crystal	space group	method	remark	result
(11-20) hexagonal Ta-Zn compound TaZn2 surface	P63/mmc	r²SCAN	-	E_surf 2.12 J/m²
Tl4V2O7	P-3m1	HSE	-	high-frequency relative permittivity 4.53; frequency of the lowest Γ-point optical mode 11 cm^-1; maximum zone-center phonon frequency with LO-TO splitting 924 cm^-1
monoclinic CdCu2Se2SnTe2	C2	r2SCAN+rVV10	-	Debye sound velocity 2.08 km s⁻¹; maximum sound velocity over all directions 4.02 km s⁻¹; minimum sound velocity over all directions 1.45 km s⁻¹; polycrystalline acoustic impedance 22.5 MRayl; Cahill–Watson–Pohl κ_L,min at room temperature 0.45 W m⁻¹ K⁻¹
(210) cubic BaO6SnSrZr surface	F-43m	r²SCAN	may be polar	E_surf 1.55 J/m²